DFT results

Ni<sub>0.5</sub>Mn<sub>0.5</sub>O (space group Fm-3m, no. 225), configurationally random alloy by r²SCAN+U -> mean atomic volume 10.0 A^3/atom